Relaxed structures from a DFT study of (CH3)3CNH2 adsorbed on Ir(111) precovered with 7.8 CO per nm²

They can include metastable forms and reference structures, such as a clean host or a free molecule. Learned potentials proposed many of the starting structures, and made any amorphous part.

A slab (C12H11Ir96NO8), relaxed in rev-vdW-DF2 with the first 64 atoms held:
128
Lattice="10.9144 0 0 -5.4572 9.4522 0 0 0 30" pbc="T T F"
Ir 1.364 0.788 6
Ir 4.093 0.788 6
Ir 6.822 0.788 6
Ir 9.55 0.788 6
Ir 0 3.151 6
Ir 2.729 3.151 6
Ir 5.457 3.151 6
Ir 8.186 3.151 6
Ir -1.364 5.514 6
Ir 1.364 5.514 6
Ir 4.093 5.514 6
Ir 6.822 5.514 6
Ir -2.729 7.877 6
Ir 0 7.877 6
Ir 2.729 7.877 6
Ir 5.457 7.877 6
Ir 0 0 8.228
Ir 2.729 0 8.228
Ir 5.457 0 8.228
Ir 8.186 0 8.228
Ir -1.364 2.363 8.228
Ir 1.364 2.363 8.228
Ir 4.093 2.363 8.228
Ir 6.822 2.363 8.228
Ir -2.729 4.726 8.228
Ir 0 4.726 8.228
Ir 2.729 4.726 8.228
Ir 5.457 4.726 8.228
Ir -4.093 7.089 8.228
Ir -1.364 7.089 8.228
Ir 1.364 7.089 8.228
Ir 4.093 7.089 8.228
Ir 0 1.575 10.456
Ir 2.729 1.575 10.456
Ir 5.457 1.575 10.456
Ir 8.186 1.575 10.456
Ir -1.364 3.938 10.456
Ir 1.364 3.938 10.456
Ir 4.093 3.938 10.456
Ir 6.822 3.938 10.456
Ir -2.729 6.301 10.456
Ir 0 6.301 10.456
Ir 2.729 6.301 10.456
Ir 5.457 6.301 10.456
Ir -4.093 8.665 10.456
Ir -1.364 8.665 10.456
Ir 1.364 8.665 10.456
Ir 4.093 8.665 10.456
Ir 1.364 0.788 12.684
Ir 4.093 0.788 12.684
Ir 6.822 0.788 12.684
Ir 9.55 0.788 12.684
Ir 0 3.151 12.684
Ir 2.729 3.151 12.684
Ir 5.457 3.151 12.684
Ir 8.186 3.151 12.684
Ir -1.364 5.514 12.684
Ir 1.364 5.514 12.684
Ir 4.093 5.514 12.684
Ir 6.822 5.514 12.684
Ir -2.729 7.877 12.684
Ir 0 7.877 12.684
Ir 2.729 7.877 12.684
Ir 5.457 7.877 12.684
Ir -1.358 2.365 14.893
Ir 1.388 2.367 14.894
Ir 4.084 2.369 14.915
Ir 6.826 2.351 14.907
Ir -2.72 4.743 14.884
Ir 0.011 4.741 14.902
Ir 5.447 4.719 14.888
Ir -4.083 7.098 14.899
Ir -1.374 7.089 14.938
Ir 1.357 7.067 14.904
Ir 4.09 7.066 14.873
Ir -5.437 9.449 14.873
Ir -2.73 9.439 14.941
Ir -0.02 9.438 14.894
Ir 2.721 9.448 14.886
Ir 2.717 4.721 14.982
Ir -0.021 1.565 17.017
Ir -1.387 3.91 17.035
Ir 6.854 3.911 17.04
Ir 5.462 6.295 17.021
Ir 1.388 8.686 17.036
Ir 4.089 8.677 17.008
Ir 5.509 1.565 17.052
Ir 2.747 1.58 17.232
Ir 8.194 1.566 17.207
Ir 1.337 3.916 17.27
Ir 4.165 3.946 17.307
Ir -2.764 6.252 17.274
Ir 0.009 6.297 17.254
Ir 2.774 6.343 17.299
Ir -4.163 8.668 17.294
Ir -1.33 8.678 17.25
C 0.846 3.617 19.026
C 2.792 1.653 19.078
C 4.42 4.079 19.125
C -3.01 6.176 19.098
C 0.061 6.277 19.097
C 2.973 6.748 19.085
C -1.35 8.673 19.093
C -4.579 8.752 19.088
H 8.748 0.283 19.425
N 8.607 1.301 19.353
H 9.548 1.708 19.455
H 5.892 1.419 19.604
H 7.223 3.595 19.659
O 0.512 3.408 20.122
O 2.833 1.712 20.233
O -3.188 6.171 20.244
O 3.112 7.031 20.205
O -1.407 8.649 20.248
O -4.881 8.839 20.207
O 4.578 4.196 20.268
O 0.108 6.262 20.254
C 6.439 1.081 20.504
H 1.063 9.435 20.467
C 7.81 1.728 20.567
C 7.729 3.241 20.573
H 8.732 3.694 20.614
H 5.843 1.351 21.386
H 7.153 3.597 21.438
H 8.676 0.12 21.777
C 8.589 1.218 21.789
H 9.601 1.651 21.823
H 8.063 1.509 22.709

A slab (C12H11Ir96NO8), relaxed in rev-vdW-DF2 with the first 64 atoms held:
128
Lattice="10.9144 0 0 -5.4572 9.4522 0 0 0 30" pbc="T T F"
Ir 1.364 0.788 6
Ir 4.093 0.788 6
Ir 6.822 0.788 6
Ir 9.55 0.788 6
Ir 0 3.151 6
Ir 2.729 3.151 6
Ir 5.457 3.151 6
Ir 8.186 3.151 6
Ir -1.364 5.514 6
Ir 1.364 5.514 6
Ir 4.093 5.514 6
Ir 6.822 5.514 6
Ir -2.729 7.877 6
Ir 0 7.877 6
Ir 2.729 7.877 6
Ir 5.457 7.877 6
Ir 0 0 8.228
Ir 2.729 0 8.228
Ir 5.457 0 8.228
Ir 8.186 0 8.228
Ir -1.364 2.363 8.228
Ir 1.364 2.363 8.228
Ir 4.093 2.363 8.228
Ir 6.822 2.363 8.228
Ir -2.729 4.726 8.228
Ir 0 4.726 8.228
Ir 2.729 4.726 8.228
Ir 5.457 4.726 8.228
Ir -4.093 7.089 8.228
Ir -1.364 7.089 8.228
Ir 1.364 7.089 8.228
Ir 4.093 7.089 8.228
Ir 0 1.575 10.456
Ir 2.729 1.575 10.456
Ir 5.457 1.575 10.456
Ir 8.186 1.575 10.456
Ir -1.364 3.938 10.456
Ir 1.364 3.938 10.456
Ir 4.093 3.938 10.456
Ir 6.822 3.938 10.456
Ir -2.729 6.301 10.456
Ir 0 6.301 10.456
Ir 2.729 6.301 10.456
Ir 5.457 6.301 10.456
Ir -4.093 8.665 10.456
Ir -1.364 8.665 10.456
Ir 1.364 8.665 10.456
Ir 4.093 8.665 10.456
Ir 1.364 0.788 12.684
Ir 4.093 0.788 12.684
Ir 6.822 0.788 12.684
Ir 9.55 0.788 12.684
Ir 0 3.151 12.684
Ir 2.729 3.151 12.684
Ir 5.457 3.151 12.684
Ir 8.186 3.151 12.684
Ir -1.364 5.514 12.684
Ir 1.364 5.514 12.684
Ir 4.093 5.514 12.684
Ir 6.822 5.514 12.684
Ir -2.729 7.877 12.684
Ir 0 7.877 12.684
Ir 2.729 7.877 12.684
Ir 5.457 7.877 12.684
Ir -1.355 2.358 14.888
Ir 1.391 2.369 14.896
Ir 4.087 2.364 14.913
Ir 6.831 2.358 14.91
Ir -2.733 4.742 14.886
Ir 0.017 4.73 14.878
Ir 5.453 4.731 14.912
Ir -4.078 7.093 14.941
Ir -1.369 7.092 14.896
Ir 1.37 7.073 14.878
Ir 4.101 7.063 14.896
Ir -5.435 9.44 14.879
Ir -2.724 9.438 14.941
Ir -0.016 9.449 14.886
Ir 2.737 9.447 14.888
Ir 2.74 4.72 14.974
Ir -0.018 1.583 17.017
Ir 5.509 1.557 17.05
Ir -1.37 3.913 17.029
Ir 6.863 3.904 17.05
Ir 0.008 6.297 17.03
Ir 1.384 8.683 17.029
Ir 4.077 8.677 17.017
Ir 2.74 1.574 17.235
Ir 8.199 1.569 17.205
Ir 5.464 6.293 17.235
Ir 1.314 3.946 17.3
Ir 4.137 3.913 17.278
Ir -2.687 6.251 17.268
Ir 2.697 6.342 17.3
Ir -4.137 8.69 17.275
Ir -1.299 8.655 17.268
C 2.725 1.557 19.081
C 4.322 3.804 19.107
C 0.941 3.963 19.103
C -2.528 6.136 19.098
C 5.469 6.311 19.081
C 2.497 6.663 19.102
C -1.1 8.582 19.097
C -4.53 8.915 19.064
N 8.647 1.31 19.346
H 8.767 0.289 19.418
H 9.601 1.695 19.409
H 5.97 1.367 19.693
H 7.259 3.612 19.666
O 2.711 1.54 20.238
O 0.687 3.983 20.236
O 5.477 6.329 20.238
O 2.354 6.88 20.235
O -1.005 8.522 20.25
O -4.84 9.093 20.17
O 4.436 3.738 20.259
O -2.431 6.099 20.252
C 6.545 1.089 20.595
C 7.902 1.761 20.585
C 7.806 3.271 20.563
H -2.106 3.723 20.553
H 1.195 9.448 20.617
H 7.271 3.64 21.449
H 5.965 1.397 21.476
H 8.856 0.197 21.787
C 8.744 1.293 21.782
H 9.746 1.748 21.766
H 8.25 1.59 22.718

A slab (C8Ir96O8), relaxed in rev-vdW-DF2 with the first 64 atoms held:
112
Lattice="10.9144 0 0 -5.4572 9.4522 0 0 0 30" pbc="T T F"
Ir 1.364 0.788 6
Ir 4.093 0.788 6
Ir 6.822 0.788 6
Ir 9.55 0.788 6
Ir 0 3.151 6
Ir 2.729 3.151 6
Ir 5.457 3.151 6
Ir 8.186 3.151 6
Ir -1.364 5.514 6
Ir 1.364 5.514 6
Ir 4.093 5.514 6
Ir 6.822 5.514 6
Ir -2.729 7.877 6
Ir 0 7.877 6
Ir 2.729 7.877 6
Ir 5.457 7.877 6
Ir 0 0 8.228
Ir 2.729 0 8.228
Ir 5.457 0 8.228
Ir 8.186 0 8.228
Ir -1.364 2.363 8.228
Ir 1.364 2.363 8.228
Ir 4.093 2.363 8.228
Ir 6.822 2.363 8.228
Ir -2.729 4.726 8.228
Ir 0 4.726 8.228
Ir 2.729 4.726 8.228
Ir 5.457 4.726 8.228
Ir -4.093 7.089 8.228
Ir -1.364 7.089 8.228
Ir 1.364 7.089 8.228
Ir 4.093 7.089 8.228
Ir 0 1.575 10.456
Ir 2.729 1.575 10.456
Ir 5.457 1.575 10.456
Ir 8.186 1.575 10.456
Ir -1.364 3.938 10.456
Ir 1.364 3.938 10.456
Ir 4.093 3.938 10.456
Ir 6.822 3.938 10.456
Ir -2.729 6.301 10.456
Ir 0 6.301 10.456
Ir 2.729 6.301 10.456
Ir 5.457 6.301 10.456
Ir -4.093 8.665 10.456
Ir -1.364 8.665 10.456
Ir 1.364 8.665 10.456
Ir 4.093 8.665 10.456
Ir 1.364 0.788 12.684
Ir 4.093 0.788 12.684
Ir 6.822 0.788 12.684
Ir 9.55 0.788 12.684
Ir 0 3.151 12.684
Ir 2.729 3.151 12.684
Ir 5.457 3.151 12.684
Ir 8.186 3.151 12.684
Ir -1.364 5.514 12.684
Ir 1.364 5.514 12.684
Ir 4.093 5.514 12.684
Ir 6.822 5.514 12.684
Ir -2.729 7.877 12.684
Ir 0 7.877 12.684
Ir 2.729 7.877 12.684
Ir 5.457 7.877 12.684
Ir -1.345 2.373 14.877
Ir 1.388 2.364 14.907
Ir 4.075 2.366 14.912
Ir 6.805 2.363 14.872
Ir -2.718 4.748 14.885
Ir 0.014 4.744 14.906
Ir 5.444 4.726 14.886
Ir -4.08 7.094 14.904
Ir -1.373 7.091 14.95
Ir 1.357 7.065 14.909
Ir 4.094 7.069 14.887
Ir -5.43 9.445 14.889
Ir -2.727 9.435 14.949
Ir -0.021 9.436 14.892
Ir 2.722 9.434 14.87
Ir 2.722 4.718 14.976
Ir -0.047 1.567 17.041
Ir 5.526 1.573 17.041
Ir 8.197 1.569 17.047
Ir -1.386 3.891 17.039
Ir 6.859 3.893 17.032
Ir 5.467 6.293 17.027
Ir 1.409 8.699 17.04
Ir 4.073 8.697 17.032
Ir 2.738 1.573 17.223
Ir 0.01 6.298 17.242
Ir 1.34 3.914 17.268
Ir 4.172 3.936 17.301
Ir -2.757 6.244 17.282
Ir 2.78 6.34 17.293
Ir -4.155 8.658 17.291
Ir -1.316 8.683 17.265
C 2.732 1.579 19.077
C 0.959 3.695 19.069
C 4.518 3.961 19.117
C -2.943 5.977 19.104
C 0.033 6.295 19.092
C 2.991 6.617 19.11
C -4.478 8.61 19.111
C -1.033 8.845 19.088
O 2.731 1.583 20.231
O 0.702 3.547 20.187
O 4.748 3.992 20.249
O -3.066 5.801 20.24
O 0.051 6.296 20.246
O 3.147 6.785 20.244
O -4.694 8.574 20.247
O -0.832 8.962 20.22
